compound  symmetry  case  method  remark  result
Cd2Si2PAs3  #5  -  PBEsol  -  volume per atom 23.0 Å3/atom
Bi4TiHf3  #59  neutral Bi-on-Ti antisite defect (Bi(Ti)), 32-atom cell  r2SCAN+D3(BJ)  -  DOS within ~0.4 eV of EF 0.620 states/eV per atom
Zn2CdO3  #6  -  DD-r2SCANH  -  calculated largest eigenvalue gap in the neighborhood of the Fermi level 2.063 eV; calculated highest occupied to lowest unoccupied eigenvalue gap 2.063 eV
PtIn2  Fm-3m  Cr substituting for Pt, 1 in 8  TM  doubtful: it includes the strain energy of another functional's geometry  substitutional energy 2.92 eV